r2SCAN+rVV10 gives O-deficient, Ca-doped monoclinic ZrO$_{2}$ (P21/c), 6.25% of cation sites holding Ca and 3.12% of O sites empty for charge neutrality (+2% biaxial strain relative to the polar phase's (001) plane, lowest-energy orientation for this phase, one Zr$_{30}$Ca$_{2}$O$_{62}$ SQS cell) a mean Born dynamical charge of Ca of 2.48 e, a mean Born dynamical charge of Zr of 5.24 e and a mean Born dynamical charge of O of -2.62 e.